First-principles data

When Ba2Ag3AuZn4 in P-4m2 is calculated with r2SCAN, the Zn 3d orbital occupancy per atom is 10 and the band center ε_3d − E_F of occupied Zn states is -7.51 eV.